compound; space group; system; method; result
CaMgNi4; F-43m; neutral Ni-on-Mg antisite, 24-atom cell; DFT (PBEsol); average DOS within approximately ±0.4 eV of the Fermi level 1.103 states/eV per atom
Zn2SSe; P3m1; (11-20) surface, 7.9 Å film; HSE06+D3(BJ)-ATM; computed band gap E_g 3.30 eV